Calculated properties

[transition-state theory on HSE06-D3(BJ)//r2SCAN+rVV10] methylated a-SiO2 slab modeling SiOCH, bearing 2.8 Si-CH3 groups and 1.4 OH groups per nm², reaction OH* + ethanedithiol → C2H5S2* + H2O (ethanedithiol = 1,2-ethanedithiol), 1.45 nm² cell, gas at 10 Pa (remark: r2SCAN+rVV10 missed its lab check on sticking probabilities; a lower path may exist; one patch of a glass that a learned potential made; the slab may have a lower form; with estimated vibrations): Arrhenius activation energy referenced to the adsorbed state at 250 °C = 1.76 eV, log k (base 10, k in s⁻¹) for the surface reaction from the adsorbed state at 250 °C = -5.2, log10(k_−1/s⁻¹) for the reverse step at 250 °C = 3.6, lg of the reactive collision probability at the surface at 250 °C = -13.6